We ran SevenNet-0 (machine-learned potential) on a neutral indium monovacancy (site 1 of 3) in ScIn3O6 (R3, rhombohedral) (30-atom supercell, referenced to the pure elements) and found that its defect formation energy is 7.92 eV. When a neutral arsenic monovacancy (site 1 of 2) in Cu6As2P3Br3 (R3, rhombohedral) (28-atom supercell, referenced to the pure elements) is calculated with DFT (PBE), the defect formation energy is 0.15 eV. We ran r2SCAN meta-GGA on a neutral silicon monovacancy (site 5 of 8) in Ge3Si4 (Cm, monoclinic) (Si-rich environment, 42 atoms per supercell) (remark: doubtful: it includes the strain energy of another functional's geometry) and found that its defect formation energy is 3.52 eV. When a neutral hafnium antisite on the tantalum site in HfTa2C3 (I4/mmm, tetragonal) (30-atom supercell, referenced to the pure elements) is calculated with r2SCAN meta-GGA, the defect formation energy is -1.08 eV. We ran AM05 on the neutral hydrogen interstitial in Hf6O (P-31c, trigonal) (Hf-rich environment, 42 atoms per supercell) (remark: doubtful: it includes the strain energy of another functional's geometry) and found that its defect formation energy is -0.45 eV. We ran MACE-MPA-0 (machine-learned potential) on a neutral gallium monovacancy in A15 Mo3Ga (Pm-3n, cubic) (Ga-rich environment, 32 atoms per supercell) and found that its defect formation energy is 2.91 eV. We ran r2SCAN meta-GGA on a neutral Ga-on-As antisite (next to 4 Ga) in InGaAsP (Pmm2) (24-atom cell, from the pure elements) and found that its defect formation energy is 2.34 eV. We ran DFT (PBEsol) on a neutral tin monovacancy (site 1 of 2) in SnGeSiN4 (Pm, monoclinic) (28-atom supercell, referenced to the pure elements) (remark: doubtful: it includes the strain energy of another functional's geometry) and found that its defect formation energy is 7.44 eV. We ran PET-OMat-S+D3(BJ) (machine-learned potential) on a neutral sulfur antisite on the tin site in TiSnS3Se (P3m1, trigonal) (24-atom supercell, referenced to the pure elements) and found that its defect formation energy is 2.60 eV. When a neutral arsenic monovacancy (next to 2 Al and 2 Ga) in InGaAlAs3 (Imm2, orthorhombic) (30-atom supercell, referenced to the pure elements) is calculated with optB86b-vdW (remark: doubtful: it includes the strain energy of another functional's geometry), the defect formation energy is 3.43 eV. When a neutral C vacancy (site 2 of 2) in Si5C2Ge3 (R3m) (30-atom cell, from the pure elements) is calculated with rev-vdW-DF2 (remark: doubtful: it includes the strain energy of another functional's geometry), the defect formation energy is -1.34 eV. We ran optB88-vdW on a neutral zirconium antisite on the vanadium site in ZrTiVN3 (P3m1, trigonal) (24-atom supercell, referenced to the pure elements) (remark: doubtful: it includes the strain energy of another functional's geometry) and found that its defect formation energy is -1.20 eV.